Simulation summary

At the r²SCAN+rVV10 level, In2CoNiSb2 (space group R3m) shows a density of states within about 0.2 eV of the Fermi level of 0.290 states/eV per atom.
According to r²SCAN-L, YNaSTe (space group Cmmm) has a formation energy of -1.7 eV per atom.
According to r²SCAN+rVV10, SnPS3 (space group R-3) (-3% uniaxial strain along [11-20]) (remark: doubtful: the cells may differ in a second way, such as a distortion that only some of them made, so their differences needn't come from the stated change) has a calculated smallest direct gap of 1.819 eV.
According to DFT (LDA), LiMgTlO3 (space group Imm2) has a hole mass (harmonic mean over directions) of 1.536 m_e.
According to DFT-HSE06, NbRuIrCo (space group Pmmm) (-0.8% isotropic strain within the (001) plane) has a lowest optical phonon at the zone centre (negative if imaginary) of 156.8 cm⁻¹.
According to DFT-HSE06, CaMgLaAg (space group F-43m) (remark: doubtful: it includes the strain energy of another functional's geometry) has a formation energy of -0.2 eV per atom.
At the DFT-HSE06 level, BaMg2Sb2 (space group I4/mmm) (remark: doubtful: it includes the strain energy of another functional's geometry) shows a formation energy of -0.9 eV per atom.
At the DFT-r2SCAN level, K3RbMgAs2 (space group R3m) shows an electron effective mass of 0.22 electron masses.
According to DFT-r2SCAN, ZrOsGe (space group P-62m) has a density of states within about 0.2 eV of the Fermi level of 0.427 states/eV per atom.
According to DFT-PBEsol, ZrFeRhGa (space group F-43m) (-0.75% isotropic strain within the (001) plane) (remark: without LO-TO splitting) has a highest zone-center phonon of 232 cm⁻¹.
At the DFT-PBEsol level, ordered In0.5Ga0.5N (space group P3m1) shows a volume of 13 Å³ per atom.
According to MEAM (force field), MoPd4 (space group I4/m) (+3% isotropic strain within the (001) plane) has a lowest optical phonon at the zone centre (negative if imaginary) of 114.3 cm⁻¹.
At the RPA@r²SCAN level, Ti2Pd3 (space group C2/m) shows a formation energy of -0.6 eV per atom.
At the DFT-r2SCAN level, HfTiAuCu (space group P4mm) shows a volume of 17 Å³ per atom.
At the DFT (LDA) level, Ba2OsBiO6 (space group R-3) ([1-100] axis strained by +1.5%, remaining dimensions unchanged) (remark: not the ground state) shows a largest spin moment on one atom of 1.787 μB.
At the DFT-HSE06 level, LuPtP (space group P-6m2) (at the lattice parameters of YPtP) shows a calculated band gap of 0.0 eV.